Within r2SCAN, KAlTe2 in P42/m (+1.5% biaxial strain in the (001) plane) is found to have a cell volume per atom of 49.8 Å^3/atom.
Within LDA, TiCo7 in P-6m2 is found to have a total magnetic moment per atom of 0.91 μB/atom.
Within vdW-DF2, SrZnO2 in R-3m ((10-10) in-plane biaxial strain of -2%) is found to have an orientationally averaged effective hole mass (harmonic average) of 1.404 m_e, a strain energy per atom of 7.067 meV atom⁻¹ and a direction-averaged in-plane stress σip (positive for tension) of -2.819 GPa.
MnCoGe in I4mm was studied in RPA@PBEsol (remark: doubtful: it includes the strain energy of another functional's geometry), where its heat of formation equals 0.04 eV per atom.
Within PBEsol, RuCo2GeSi2 in Amm2 (under uniaxial strain of -1% in the [001] direction) is found to have a total magnetic moment per atom of 0.22 μB/atom.
Within SevenNet-l3i5 (machine-learned potential), ErLi2Au3 in P4/mmm (remark: not the ground state) is found to have a bulk elastic modulus of 65 GPa.
Within LDA, half-Heusler MgCuSb (remark: without LO-TO splitting) is found to have a highest optical phonon frequency at Γ of 211 1/cm.
Within r2SCAN, CoPt3 in Pm-3m (uniaxial [001] strain of +1%, laterally clamped) is found to have a D(E) averaged from about 0.2 eV below to about 0.2 eV above EF of 0.806 states/eV per atom, an average Fermi velocity of 4.182 10⁵ m/s, a near-EF spin polarization of -16.56 % and a maximum local spin moment of 2.216 Bohr magnetons. In the lab, unstrained CoPt3 (Cu3Au type, Pm-3m) shows an ordered moment of 1.64 μB (for Co, atomically ordered).